Computed values

Nb2S (C2/m, no. 12), Se dopant on a S site (Se_S) (site 1 of 2), 1 out of 12 / GFN1-xTB (tight binding) / density of electronic states g(E) within roughly 0.4 eV on either side of the Fermi level: 1.609 states/eV per atom
AuBaGe2Pd (Cmme, no. 67), Sr dopant on a Ba site (Sr_Ba), 1 out of 6 / HSE06 hybrid DFT / density of electronic states g(E) within roughly 0.4 eV on either side of the Fermi level: 0.399 states/eV per atom
LaSiZn (F222, no. 22) / MACE-MPA-0 (machine-learned potential) / Voigt–Reuss–Hill shear modulus: 50.81 GPa / Young's modulus (Voigt–Reuss–Hill average): 122.6 GPa / C11: 124.5 GPa / C12: 49.38 GPa / C13: 33.41 GPa / C33: 144.4 GPa
(11-20)-oriented Co3Zn surface (P-6m2, no. 187), d_slab = 6.3 Å / GGA-PBEsol / magnetic moment: 1.19 μ_B/atom
Ag3Sn (Pm-3m, no. 221), Cd dopant on an Ag site (Cd_Ag), 1 out of 24 / HSE06 hybrid DFT / density of electronic states g(E) within roughly 0.4 eV on either side of the Fermi level: 0.263 states/eV per atom
Ba3FeO8Ru (R3m, no. 160) / MS-B86bl / magnetic moment: 0.41 μ_B/atom
(100)-oriented Ga2Pt7Sn surface (I4/mmm, no. 139), d_slab = 8.1 Å / GGA-PBEsol / density of electronic states g(E) within roughly 0.2 eV on either side of the Fermi level: 0.520 states/eV per atom
(100)-oriented Ge2MnPdSr surface (I-4m2, no. 119), d_slab = 4.3 Å / HISS / magnetic moment: 0.77 μ_B/atom
Ba2BrCIN2 (Cm, no. 8), S dopant on a N site (S_N) (site 1 of 2), 1 out of 8 / GGA-PBEsol / computed max. energy gap near E_F: 2.889 eV / computed electronic gap between occupied and empty levels: 0.132 eV
(10-11)-oriented Au4Zn surface (R-3m, no. 166), d_slab = 10.0 Å / GGA-PBEsol / E_surf: 1.06 J/m2
ordered Mg0.5Hg0.25Zn0.25Te (P-4m2, no. 115), In dopant on a Zn site (In_Zn), 1 out of 4 / HSE06 hybrid DFT (remark: doubtful: it includes the strain energy of another functional's geometry) / ΔE_sub: 1.16 eV
Ge2Mn2Zr (I4/mmm, no. 139) / HSE06 hybrid DFT / density of electronic states g(E) within roughly 0.2 eV on either side of the Fermi level: 0.467 states/eV per atom / spin polarisation of the electronic states near the Fermi level: -51.56 % / largest single-site spin moment (m_max): 3.669 μ_B
ordered Ba0.5Ca0.5Au (Fm-3m, no. 225), neutral Ca antisite on the Au site (Ca_Au), 32-atom simulation cell, with respect to the elemental phases / r2SCAN meta-GGA / E_form: 1.83 eV
RuBiO4 (P21/c), (001) surface, 3.7 Å film / r2SCAN meta-GGA / E_vac − E_F: 5.04 eV
NbZn7Se8 (Cm), close pair / BEEF-vdW (remark: doubtful: the moment doesn't fit the electron count, so bands are partly filled on this k-mesh) / M_tot per cell: 2.189 μ_B / largest single-site spin moment (m_max): 0.863 μ_B
SrRhCoSi2 (I-4m2) / v2-sregTM / density of electronic states g(E) within roughly 0.4 eV on either side of the Fermi level: 0.423 states/eV per atom
(100)-oriented AgAuCaPd surface (I-4m2, no. 119), d_slab = 6.3 Å / PET-OMat-S (machine-learned potential) / E_surf: 0.75 J/m2
TiTa2NbC4 (P4mm) / GGA-PBEsol (remark: without LO-TO splitting) / highest optical phonon frequency at Γ: 682 cm⁻¹
S (P212121, no. 19) / r²SCAN+D3(BJ) / a: 6.811 Å / lattice parameter b: 7.034 Å / c: 8.206 Å
4Hb-S2Ta, vanadium dopant on a Ta site (site 1 of 2), 1 out of 12 / GGA-PBEsol / density of electronic states g(E) within roughly 0.4 eV on either side of the Fermi level: 0.535 states/eV per atom / spin polarisation of the electronic states near the Fermi level: 5.36 % / largest single-site spin moment (m_max): 1.273 μ_B
ordered Sc0.4In0.6N (R3m, no. 160) / GGA-PBEsol / minimum optical phonon frequency ω_min at the Γ point (imaginary modes negative): 48.92 cm⁻¹
CaBi2S4 (R-3m) / r2SCAN meta-GGA / m_e*: 0.31 m_0
Si2Ti (P3212, no. 153), Sn dopant on a Si site (Sn_Si), 1 out of 18 / r2SCAN meta-GGA / density of electronic states g(E) within roughly 0.4 eV on either side of the Fermi level: 0.390 states/eV per atom
ordered Hg0.5Zn0.5S (Pna21, no. 33) / HISS / computed band gap E_g: 2.16 eV
(110)-oriented Ni2ScZr surface (Fm-3m, no. 225), d_slab = 6.7 Å / GAM / E_vac − E_F: 3.50 eV
wurtzite-stannite Cu2Se4SiZn, Ga dopant on a Zn site (Ga_Zn), 1 out of 4 / r2SCAN meta-GGA / a: 7.876 Å / lattice parameter b: 6.738 Å / c: 6.448 Å / avg. dopant–NN distance (4 neighbors): 2.581 Å / relative variation of the volume per atom: 1.220 %
La4Cs4SeS3Te4 (R3m) / GGA-PBEsol / C33: 54.09 GPa / C44: 18.37 GPa / max. Γ phonon freq. (computed cell): 206.3 cm⁻¹ / LaCsSeTe–LaCsSTe mixing energy (R3m endmembers as reference): 1.180 meV per atom / Poisson's ratio (Hill): 0.271 / speed of sound (longitudinal, polycrystalline): 3.309 km/s
Sc4Ag2ZnGa (R-3m) / r²SCAN+SOC / density of electronic states g(E) within roughly 0.2 eV on either side of the Fermi level: 0.682 states/eV per atom
(11-20)-oriented F6IrK surface (R-3m, no. 166), d_slab = 7.6 Å / HISS / ionisation energy: 9.65 eV
(100)-oriented KLiTe2Zn surface (I-4m2, no. 119), d_slab = 13.0 Å / r2SCAN meta-GGA / average nearest-neighbour interatomic distance: 2.816 Å / z_max − z_min of the slab's atomic positions: 12.12 Å / minimum nearest-neighbour distance: 2.566 Å
(110)-oriented CrO4Sc surface (I41/amd, no. 141), d_slab = 7.2 Å / HSE06 hybrid DFT (remark: doubtful: the run may have ended in a false, metastable or unconverged electronic or spin state) / density of electronic states g(E) within roughly 0.2 eV on either side of the Fermi level: 0.251 states/eV per atom / spin polarisation of the electronic states near the Fermi level: 100 %
Nb2ZrCr (Cmmm) / MACE-MPA-0 (machine-learned potential) / volume: 17.7 Å^3/atom